First-principles data

(11-20) Hf2GaN surface (space group R-3m), thickness t = 9.5 Å; HSE06; work function: 3.3 eV